{"formula": "AlAs2In4Sb3", "sg": "No. 44", "xc": "LAK", "calculated band gap [eV]": 0.51}
{"formula": "KRb3Ge2As4", "sg": "Cm", "xc": "PET-MAD-S 1.6 (machine-learned potential)", "formation energy [eV per atom]": -0.52}
{"formula": "CsSTeY", "sg": "No. 160", "xc": "WC", "calculated band gap [eV]": 1.02}
{"formula": "BaHfO6Sc2", "sg": "No. 146", "xc": "r2SCAN+D3(BJ)", "electron effective mass [electron masses]": 2.17}
{"formula": "BeS3TeZn3", "sg": "No. 8", "xc": "PBEsol", "static dielectric constant": 9.6}
{"formula": "Fe2Ga3Ti3", "sg": "No. 189", "xc": "PBEsol", "remark": "without LO-TO splitting", "highest zone-center phonon [cm⁻¹]": 282}
{"formula": "Al2AuPt2Ru", "sg": "No. 115", "case": "with the lattice vectors of RuPt2CuAl2", "xc": "PBEsol", "density of states within about 0.2 eV of the Fermi level [states/eV per atom]": 0.635, "Drude plasma energy (mean over directions) [eV]": 3.196, "Drude plasma energy (in the basal plane) [eV]": 3.643, "Drude plasma energy (along c) [eV]": 2.027, "resistivity times mean free path, ρλ (mean over directions) [10⁻¹⁶ Ω m²]": 19.15, "resistivity times mean free path, ρλ (in the basal plane) [10⁻¹⁶ Ω m²]": 14.98}
{"formula": "BrClGaI", "sg": "No. 11", "xc": "rVV10", "lowest optical phonon at the zone centre (negative if imaginary) [cm⁻¹]": 17.20}